RbKN4 (space group C2/m); PBEsol; DOS near E_F (about ±0.2 eV) 0.571 states/eV per atom; Hill-averaged shear modulus G_H 10.53 GPa; Young's modulus E in the Hill approximation 27.23 GPa; Poisson's ratio (Voigt–Reuss–Hill average) 0.293; longitudinal wave speed c_L in a polycrystal 3.714 km s⁻¹; transverse wave speed c_T in a polycrystalline solid 2.009 km s⁻¹
(11-20) rhombohedral In3GaTe4 surface (space group R-3m), 6.4 Å film; r2SCAN; DOS near E_F (about ±0.2 eV) 0.175 states/eV per atom
(001) tetragonal InSn2 surface (space group I4/mmm), 22.1 Å film; r2SCAN; DOS near E_F (about ±0.2 eV) 0.506 states/eV per atom
(101) tetragonal Co2Fe surface (space group I4/mcm), 5.1 Å film; TASK; DOS near E_F (about ±0.2 eV) 0.766 states/eV per atom; degree of spin polarisation around E_F -66.97 %; largest on-site spin moment 3.210 μ_B
(110) tetragonal VIr2Zn surface (space group P4/mmm), 3.9 Å film; HSE06; DOS near E_F (about ±0.2 eV) 0.581 states/eV per atom
(010) orthorhombic Au3In2Sb surface (space group Cmcm), 3.7 Å film; PBEsol; DOS near E_F (about ±0.2 eV) 0.491 states/eV per atom
rhombohedral Cu2MoCl6 (space group R3), 2D sheet, 1 layer; MS0; DOS near E_F (about ±0.2 eV) 0.504 states/eV per atom; degree of spin polarisation around E_F 99.87 %; largest on-site spin moment 1.997 μ_B
(110) cubic AuInSn surface (space group F-43m), 11.7 Å film; HSE06; DOS near E_F (about ±0.2 eV) 0.389 states/eV per atom
(110) tetragonal Rh2Pt3 surface (space group I4/mmm), 7.7 Å film; BEEF-vdW; DOS near E_F (about ±0.2 eV) 1.737 states/eV per atom
SrPtGe (space group P213), (001) surface, 9.9 Å film; HSE06; DOS near E_F (about ±0.2 eV) 0.345 states/eV per atom
(100) monoclinic Co2Pt2Ni3 surface (space group C2/m), 4.0 Å film; BEEF-vdW; DOS near E_F (about ±0.2 eV) 1.225 states/eV per atom; degree of spin polarisation around E_F -71.94 %; largest on-site spin moment 1.959 μ_B
tetragonal CeNi2Si2 (space group I4/mmm); r2SCAN; DOS near E_F (about ±0.2 eV) 1.008 states/eV per atom
LaNiBN (space group P4/nmm), (100) surface, 5.6 Å film; r2SCAN (remark: doubtful); DOS near E_F (about ±0.2 eV) 0.518 states/eV per atom
trigonal Lu2SnCl2 (space group P-3m1), 2D sheet, 1 layer; rev-vdW-DF2; DOS near E_F (about ±0.2 eV) 0.273 states/eV per atom
Au4InSnSb2 (space group I4/mmm), (100) surface, 5.6 Å film; optB88-vdW (remark: doubtful); DOS near E_F (about ±0.2 eV) 0.543 states/eV per atom
(010) orthorhombic La3NiSi3 surface (space group Imm2), 4.3 Å film; r2SCAN+rVV10; DOS near E_F (about ±0.2 eV) 1.004 states/eV per atom
iron monostannide (FeSn), film, in (10-11) orientation,, about 8 Å thick; HSE06; DOS near E_F (about ±0.2 eV) 0.284 states/eV per atom; degree of spin polarisation around E_F 15.70 %; largest on-site spin moment 2.981 μ_B
(10-10) trigonal Y2ZrZn3 surface (space group P-3m1), 4.2 Å film; AM05; DOS near E_F (about ±0.2 eV) 1.200 states/eV per atom
Co4PdAl5 (space group P4/mmm), (101) surface, 8.3 Å film; BEEF-vdW; DOS near E_F (about ±0.2 eV) 0.589 states/eV per atom; degree of spin polarisation around E_F -8.91 %; largest on-site spin moment 1.478 μ_B
CuGaSn (space group R-3m), (10-11) surface, 11.0 Å film; PBEsol; DOS near E_F (about ±0.2 eV) 0.327 states/eV per atom
HfTi2Ga2 (space group P4/mbm), (100) surface, 7.2 Å film; HISS; DOS near E_F (about ±0.2 eV) 0.718 states/eV per atom
(100) monoclinic AgSn2Bi surface (space group P2_1/m), 7.9 Å film; PBEsol; DOS near E_F (about ±0.2 eV) 0.384 states/eV per atom
Hf2CoSi2 (space group C2/m); EV93; DOS near E_F (about ±0.2 eV) 0.634 states/eV per atom
tetragonal TaMo (space group I4/mmm); r2SCAN+SOC; DOS near E_F (about ±0.2 eV) 0.600 states/eV per atom